Computed values

HSE run on Ti₂HfCN₂ [Imm2, No. 44] finished: DOS within ~0.2 eV of E_F = 0.280 states/eV per atom
r²SCAN-L run on BaZrO₃ [I4/mcm, No. 140], ε_biax = +3% in the (001) plane, all other strains zero finished: strain energy per atom = 26.62 meV/atom, mean in-plane stress σ_∥ (positive = tensile) = 9.682 GPa